Simulation summary

amorphous oxide of In and Ga in the atomic ratio 1:5, O atom (bonded to 1 In and 2 Ga; 1.72 Å from the defect) at an O vacancy (charge +2; the missing O was bonded to 2 In and 2 Ga; nearest metals Ga at 1.7 Å, Ga at 2.2 Å, In at 2.5 Å, In at 2.9 Å and Ga at 3.1 Å) by LAK on r2SCAN geometries (remark: such values missed their lab check; a learned potential made the glass; includes a lasting rearrangement of the glass) => ¹⁷O quadrupolar coupling constant C_Q 4.22 MHz
amorphous In-Ga oxide (In:Ga = 3:1), O atom (bonded to 4 In; 3.76 Å from the defect) at interstitial H (charge -1; as H on metal; nearest metals Ga at 1.6 Å, In at 2.3 Å, In at 3.0 Å, Ga at 3.4 Å and In at 3.5 Å) by LAK on r2SCAN geometries (remark: such values missed their lab check; a learned potential made the glass; usually not the lowest form at this charge; includes a lasting rearrangement of the glass) => ¹⁷O quadrupolar coupling constant C_Q -2.74 MHz
In-Ga-Zn oxide (amorphous, 1:3:2 metal atomic ratio), O atom (bonded to 1 In and 2 Ga; 2.79 Å from the defect) at interstitial H (charge -1; as a hydroxyl; nearest metals Ga at 2.4 Å, Zn at 2.5 Å, In at 2.6 Å, Zn at 2.8 Å and Zn at 2.8 Å) by DFT-r2SCAN (remark: such values missed their lab check; a learned potential made the glass; metals trap two of the electrons, and in HSE06 such forms are almost never as stable as charge +1) => ¹⁷O quadrupolar coupling constant C_Q 5.17 MHz, EFG tensor asymmetry 0.40
In-Ga-Zn oxide (amorphous, 4:1:1 metal atomic ratio), O atom (bonded to 3 In and 1 Zn; 2.70 Å from the defect) at two interstitial H from a split H2 (charge 0; as one H on metal and a hydroxyl; the metals nearest to either H are In at 1.8 Å, In at 2.6 Å, In at 2.6 Å, In at 2.6 Å and In at 2.7 Å) by HSE06 on r2SCAN geometries (remark: such values missed their lab check; a learned potential made the glass) => ¹⁷O quadrupolar coupling constant C_Q -3.48 MHz
amorphous Ga-Zn oxide (Ga:Zn = 1:1), O atom (bonded to 1 Ga and 2 Zn; 2.77 Å from the defect) at an O vacancy holding one H (charge +1; as H on metal; the missing O was bonded to 1 Ga and 2 Zn; nearest metals Ga at 1.7 Å, Zn at 2.0 Å, Zn at 2.2 Å, Zn at 2.9 Å and Zn at 3.8 Å) by LAK on r2SCAN geometries (remark: such values missed their lab check; a learned potential made the glass) => ¹⁷O quadrupolar coupling constant C_Q 4.95 MHz
amorphous In-Zn oxide (In:Zn = 2:1), O atom (bonded to 3 In and 1 Zn; 3.90 Å from the defect) at interstitial H (charge +1; as a hydroxyl; nearest metals In at 2.7 Å, In at 2.8 Å, Zn at 2.8 Å, In at 2.9 Å and In at 3.1 Å) by HSE06 on r2SCAN geometries (remark: such values missed their lab check; a learned potential made the glass; the sign means little, as η is near 1) => ¹⁷O quadrupolar coupling constant C_Q -1.56 MHz
In-Ga-Zn oxide (amorphous, 1:2:1 metal atomic ratio), O atom (bonded to 1 In, 1 Ga and 1 Zn; 3.16 Å from the defect) at interstitial H (charge -1; as H on metal; nearest metals Zn at 1.6 Å, Zn at 1.8 Å, Zn at 2.9 Å, In at 3.3 Å and Ga at 3.5 Å) by LAK on r2SCAN geometries (remark: such values missed their lab check; a learned potential made the glass; usually not the lowest form at this charge; includes a lasting rearrangement of the glass) => ¹⁷O quadrupolar coupling constant C_Q 5.03 MHz
amorphous oxide of In and Zn in the atomic ratio 5:1, O atom (bonded to 4 In; 3.63 Å from the defect) at an O vacancy holding two H (charge +2; as one H on metal and a hydroxyl; the missing O was bonded to 3 In; nearest metals In at 2.0 Å, In at 2.3 Å, In at 2.7 Å, Zn at 2.8 Å and In at 3.5 Å) by DFT-r2SCAN (remark: such values missed their lab check; a learned potential made the glass) => ¹⁷O quadrupolar coupling constant C_Q 2.47 MHz, EFG tensor asymmetry 0.67
amorphous In-Ga-Zn oxide (In:Ga:Zn = 3:2:1), O atom (bonded to 1 In and 2 Zn; 3.78 Å from the defect) at interstitial H (charge +1; as a hydroxyl; nearest metals Ga at 2.4 Å, Zn at 2.4 Å, Zn at 2.6 Å, In at 2.6 Å and In at 2.7 Å) by LAK on r2SCAN geometries (remark: such values missed their lab check; a learned potential made the glass) => ¹⁷O quadrupolar coupling constant C_Q 6.09 MHz
In-Ga-Zn oxide (amorphous, 1:1:4 metal atomic ratio), O atom (bonded to 1 In, 2 Ga and 1 Zn; 3.49 Å from the defect) at interstitial H (charge -1; as a hydroxyl; nearest metals Ga at 2.5 Å, Zn at 2.6 Å, Zn at 2.6 Å, Zn at 2.9 Å and Ga at 2.9 Å) by HSE06 on r2SCAN geometries (remark: such values missed their lab check; a learned potential made the glass; it may ionize in a larger cell; metals trap two of the electrons, and in HSE06 such forms are almost never as stable as charge +1) => ¹⁷O quadrupolar coupling constant C_Q 2.87 MHz
amorphous oxide of Ga and Zn in the atomic ratio 1:5, O atom (bonded to 1 Ga and 3 Zn; 3.93 Å from the defect) at interstitial H (charge -1; as a hydroxyl; nearest metals Zn at 2.3 Å, Zn at 2.3 Å, Zn at 2.4 Å, Zn at 2.4 Å and Zn at 2.5 Å) by HSE06 on r2SCAN geometries (remark: such values missed their lab check; a learned potential made the glass; it may ionize in a larger cell; metals trap two of the electrons, and in HSE06 such forms are almost never as stable as charge +1; includes a lasting rearrangement of the glass) => ¹⁷O quadrupolar coupling constant C_Q -2.68 MHz
amorphous oxide of In and Zn in the atomic ratio 1:2, O atom (bonded to 1 In and 3 Zn; 2.73 Å from the defect) at interstitial H (charge -1; as a hydroxyl; nearest metals Zn at 2.7 Å, In at 2.7 Å, Zn at 2.8 Å, Zn at 3.1 Å and Zn at 3.1 Å) by DFT-r2SCAN (remark: such values missed their lab check; a learned potential made the glass; it may ionize in a larger cell; metals trap two of the electrons, and in HSE06 such forms are almost never as stable as charge +1; includes a lasting rearrangement of the glass) => ¹⁷O quadrupolar coupling constant C_Q 3.19 MHz, EFG tensor asymmetry 0.37
amorphous oxide of In and Ga in the atomic ratio 2:1, O atom (bonded to 3 In and 1 Ga at 2.06 to 2.26 Å), defect-free, quenched sample 5 by r2SCAN with semicore states (remark: such values missed their lab check; a learned potential made the glass) => ¹⁷O quadrupolar coupling constant C_Q -1.66 MHz
In-Ga-Zn oxide (amorphous, 10:1:1 metal atomic ratio), O atom (neighbours Zn at 1.99 Å (which has 4 O), In at 2.10 Å (6 O), In at 2.11 Å (6 O), In at 2.21 Å (4 O); 2.76 Å from the defect) at an O vacancy holding one H (charge -1; as H on metal; the missing O was bonded to 4 In; nearest metals In at 2.0 Å, In at 2.0 Å, In at 2.5 Å, In at 2.5 Å and Zn at 3.4 Å) by DFT-r2SCAN (remark: such values missed their lab check; a learned potential made the glass; it may ionize in a larger cell; metals trap two of the electrons, and in HSE06 such forms are almost never as stable as charge +1) => ¹⁷O quadrupolar coupling constant C_Q 1.67 MHz, EFG tensor asymmetry 0.36
amorphous In-Zn oxide (In:Zn = 1:5), O atom (of a hydroxyl; neighbours Zn at 2.01 Å (which has 4 O), Zn at 2.10 Å (4 O), In at 2.15 Å (5 O); H at 0.997 Å; 1.0 Å from the defect) at interstitial H (charge +1; as a hydroxyl; nearest metals Zn at 2.4 Å, Zn at 2.4 Å, Zn at 2.5 Å, Zn at 2.6 Å and Zn at 2.7 Å) by LAK on r2SCAN geometries (remark: such values missed their lab check; a learned potential made the glass; includes a lasting rearrangement of the glass) => ¹⁷O quadrupolar coupling constant C_Q -4.51 MHz, EFG tensor asymmetry 0.25
In-Ga-Zn oxide (amorphous, 2:3:1 metal atomic ratio), O atom (bonded to 2 In, 1 Ga and 1 Zn; 3.52 Å from the defect) at interstitial H (charge -1; as a hydroxyl; nearest metals Ga at 2.4 Å, Ga at 2.5 Å, In at 2.6 Å, Ga at 2.8 Å and In at 3.2 Å) by HSE06 on r2SCAN geometries (remark: such values missed their lab check; a learned potential made the glass; the structure isn't a minimum in HSE06; metals trap two of the electrons, and in HSE06 such forms are almost never as stable as charge +1) => ¹⁷O quadrupolar coupling constant C_Q 2.12 MHz
amorphous oxide of Ga and Zn in the atomic ratio 1:2, O atom (of a hydroxyl; neighbours Ga at 1.89 Å (which has 4 O), Zn at 2.03 Å (4 O); H at 0.999 Å; 1.0 Å from the defect) at interstitial H (charge +1; as a hydroxyl; nearest metals Ga at 2.4 Å, Zn at 2.4 Å, Zn at 2.5 Å, Zn at 2.9 Å and Zn at 3.0 Å) by HSE06 on r2SCAN geometries (remark: such values missed their lab check; a learned potential made the glass; includes a lasting rearrangement of the glass) => ¹⁷O quadrupolar coupling constant C_Q 6.76 MHz, EFG tensor asymmetry 0.45
amorphous oxide of In and Ga in the atomic ratio 1:2, O atom (bonded to 1 In and 2 Ga; 3.97 Å from the defect) at an O vacancy with one H 2.3 Å away (charge -1; as H on metal; the missing O was bonded to 1 In and 3 Ga; the metals nearest to the vacant site are Ga at 1.6 Å, Ga at 1.7 Å, Ga at 2.3 Å, In at 2.7 Å and Ga at 3.3 Å) by DFT-r2SCAN (remark: such values missed their lab check; a learned potential made the glass; metals trap two of the electrons, and in HSE06 such forms are almost never as stable as charge +1) => ¹⁷O quadrupolar coupling constant C_Q -5.44 MHz, EFG tensor asymmetry 0.61
In-Ga-Zn oxide (amorphous, 1:3:6 metal atomic ratio), O atom (bonded to 1 Ga and 3 Zn at 1.89 to 2.46 Å), defect-free, quenched sample 6 by LAK on r2SCAN geometries (remark: such values missed their lab check; a learned potential made the glass) => ¹⁷O quadrupolar coupling constant C_Q -4.19 MHz
In-Ga-Zn oxide (amorphous, 5:1:3 metal atomic ratio), O atom (neighbours Zn at 1.93 Å (which has 3 O), Zn at 2.05 Å (5 O), Ga at 2.06 Å (5 O), In at 2.19 Å (5 O); 2.49 Å from the defect) at an O vacancy holding one H (charge +1; as H on metal; the missing O was bonded to 1 In, 1 Ga and 1 Zn; nearest metals Ga at 1.7 Å, Zn at 1.8 Å, In at 2.3 Å, Zn at 3.4 Å and In at 3.5 Å) by LAK on r2SCAN geometries (remark: such values missed their lab check; a learned potential made the glass) => ¹⁷O quadrupolar coupling constant C_Q 2.34 MHz, EFG tensor asymmetry 0.48
amorphous oxide of In and Zn in the atomic ratio 1:3, O atom (bonded to 1 In and 3 Zn; to 4 Zn without the defect; 3.83 Å from the defect) at an O vacancy holding one H (charge -1; as H on metal; the missing O was bonded to 3 In and 1 Zn; nearest metals Zn at 1.8 Å, In at 1.9 Å, Zn at 2.0 Å, In at 2.8 Å and In at 3.7 Å) by HSE06 on r2SCAN geometries (remark: such values missed their lab check; a learned potential made the glass; it may ionize in a larger cell; metals trap two of the electrons, and in HSE06 such forms are almost never as stable as charge +1; includes a lasting rearrangement of the glass) => ¹⁷O quadrupolar coupling constant C_Q 1.89 MHz
amorphous In-Ga-Zn oxide (In:Ga:Zn = 1:4:1), O atom (bonded to 1 In and 2 Ga; 2.70 Å from the defect) at an O vacancy holding two H (charge +2; as one H on metal and a hydroxyl; the missing O was bonded to 3 Ga and 1 Zn; nearest metals Ga at 1.8 Å, Ga at 2.0 Å, Ga at 2.4 Å, Zn at 2.7 Å and Ga at 3.5 Å) by LAK on r2SCAN geometries (remark: such values missed their lab check; a learned potential made the glass) => ¹⁷O quadrupolar coupling constant C_Q 4.87 MHz
amorphous Ga-Zn oxide (Ga:Zn = 2:1), O atom (bonded to 2 Ga and 1 Zn; 2.69 Å from the defect) at interstitial H (charge -1; as H on metal; nearest metals Ga at 1.6 Å, Ga at 2.0 Å, Ga at 2.5 Å, Ga at 3.1 Å and Zn at 3.4 Å) by DFT-r2SCAN (remark: such values missed their lab check; a learned potential made the glass; usually not the lowest form at this charge) => ¹⁷O quadrupolar coupling constant C_Q 5.48 MHz, EFG tensor asymmetry 0.64
In-Ga-Zn oxide (amorphous, 3:1:1 metal atomic ratio), O atom (bonded to 1 In, 1 Ga and 2 Zn at 1.87 to 2.12 Å), defect-free, quenched sample 5 by LAK on r2SCAN geometries (remark: such values missed their lab check; a learned potential made the glass) => ¹⁷O quadrupolar coupling constant C_Q -1.95 MHz
amorphous Ga-Zn oxide (Ga:Zn = 5:1), O atom (bonded to 2 Ga and 1 Zn at 1.82 to 1.97 Å) (the higher in coupling of 2 such), defect-free, quenched sample 4 by r2SCAN with semicore states (remark: such values missed their lab check; a learned potential made the glass) => ¹⁷O quadrupolar coupling constant C_Q 5.82 MHz
amorphous In-Ga-Zn oxide (In:Ga:Zn = 5:1:6), O atom (bonded to 3 In and 1 Zn; 2.51 Å from the defect) at an O vacancy (charge +2; the missing O was bonded to 3 In; nearest metals In at 2.1 Å, In at 2.3 Å, In at 2.4 Å, In at 3.0 Å and In at 3.2 Å) by DFT-r2SCAN (remark: such values missed their lab check; a learned potential made the glass) => ¹⁷O quadrupolar coupling constant C_Q 2.06 MHz, EFG tensor asymmetry 0.87
In2O3 in the amorphous phase, O atom (bonded to 4 In; 3.59 Å from the defect) at an O vacancy holding two H (charge +2; as one H on metal and a hydroxyl; the missing O was bonded to 4 In; nearest metals In at 2.0 Å, In at 2.3 Å, In at 2.4 Å, In at 2.9 Å and In at 4.0 Å) by HSE06 on r2SCAN geometries (remark: such values missed their lab check; a learned potential made the glass) => ¹⁷O quadrupolar coupling constant C_Q 2.36 MHz
amorphous InGaZnO4, O atom (bonded to 1 In, 2 Ga and 1 Zn; 2.65 Å from the defect) at an O vacancy with one H 2.3 Å away (charge -1; as H on metal; the missing O was bonded to 3 In and 1 Ga; the metals nearest to the vacant site are In at 1.9 Å, In at 1.9 Å, Ga at 2.1 Å, In at 2.6 Å and Ga at 3.6 Å) by LAK on r2SCAN geometries (remark: such values missed their lab check; a learned potential made the glass; it may ionize in a larger cell; metals trap two of the electrons, and in HSE06 such forms are almost never as stable as charge +1) => ¹⁷O quadrupolar coupling constant C_Q 3.47 MHz
In-Ga-Zn oxide (amorphous, 1:1:2 metal atomic ratio), O atom (bonded to 2 In and 2 Zn; 3.62 Å from the defect) at interstitial H (charge +1; as a hydroxyl; nearest metals Zn at 2.4 Å, In at 2.6 Å, In at 2.7 Å, Zn at 2.9 Å and Zn at 3.0 Å) by LAK on r2SCAN geometries (remark: such values missed their lab check; a learned potential made the glass) => ¹⁷O quadrupolar coupling constant C_Q 1.45 MHz
amorphous oxide of In and Ga in the atomic ratio 1:1, O atom (bonded to 2 In and 1 Ga; 2.14 Å from the defect) at interstitial H (charge +1; as a hydroxyl; nearest metals Ga at 2.5 Å, In at 2.6 Å, Ga at 2.6 Å, Ga at 2.7 Å and In at 2.8 Å) by LAK on r2SCAN geometries (remark: such values missed their lab check; a learned potential made the glass; includes a lasting rearrangement of the glass) => ¹⁷O quadrupolar coupling constant C_Q 4.80 MHz
Ga2O3 in the amorphous phase, O atom (bonded to 3 Ga at 1.84 to 1.94 Å), defect-free, quenched sample 6 by r2SCAN with semicore states (remark: such values missed their lab check; a learned potential made the glass) => ¹⁷O quadrupolar coupling constant C_Q 3.66 MHz